According to PET-OMAD-S (machine-learned potential), Mg(Rh)[0] in Mg2RhAu in P4/mmm (32-atom simulation cell, with respect to the elemental phases) has a formation energy E_f of 1.05 eV.